First-principles data

According to HSE06, Si2Ta2W in P4/mbm, tetragonal has a volume of 15.1 Å^3/atom.